Simulation summary

GaCsTe2 (I-42d) by hybrid DFT (HSE06) => theoretical smallest direct band-gap energy Eg,dir 2.07 eV, theoretical band-gap energy (incl. SOC) 1.90 eV, theoretical density 4.69 g/cm3, energy relative to competing phases 62 meV per atom
Ba2CuSe3 (Amm2) by DFT (r2SCAN) => formation energy -1.6 eV/atom